Calculated properties

[revTPSS] Ta3Nb3V2N8 [P3m1], -3% [11-20] uniaxial strain: density of electronic states g(E) within roughly 0.4 eV on either side of the Fermi level = 0.110 states/eV per atom
[BLYP] MnTi2O4 [Fd-3m], +0.5% uniaxial strain along [110]: density of electronic states g(E) within roughly 0.4 eV on either side of the Fermi level = 0.556 states/eV per atom, spin polarisation of the electronic states near the Fermi level = -39.15 %, largest atomic spin magnetic moment = 4.052 μ_B
[TPSS] ZnNi2O4 [Fd-3m], spins ferromagnetic: density of electronic states g(E) within roughly 0.4 eV on either side of the Fermi level = 0.473 states/eV per atom, spin polarisation of the electronic states near the Fermi level = 97.54 %, largest atomic spin magnetic moment = 0.826 μ_B
[r2SCAN+rVV10] Sn4PtSe10 [P-3m1], +3% uniaxial strain along [11-20]: density of electronic states g(E) within roughly 0.4 eV on either side of the Fermi level = 0.095 states/eV per atom, strain energy = 6.870 meV/atom, uniaxial stress σ (positive in tension) = 2.816 GPa
[r2SCAN meta-GGA] NaCl-type mercury sulfide, initially in the B1 phase: density of electronic states g(E) within roughly 0.4 eV on either side of the Fermi level = 0.321 states/eV per atom
[DFT (PBE)] Be12Mn [I4/mmm]: density of electronic states g(E) within roughly 0.4 eV on either side of the Fermi level = 0.177 states/eV per atom, spin polarisation of the electronic states near the Fermi level = -16.66 %, largest atomic spin magnetic moment = 1.769 μ_B
[SCAN] Al6P2As3Sb [P3m1]: density of electronic states g(E) within roughly 0.4 eV on either side of the Fermi level = 0.272 states/eV per atom
[DFT (PBE)] Pb2Si6C5Ge3 [P3m1] (remark: doubtful: the average over energy may be far from the value at the Fermi level itself, and can even change the other way): density of electronic states g(E) within roughly 0.4 eV on either side of the Fermi level = 0.264 states/eV per atom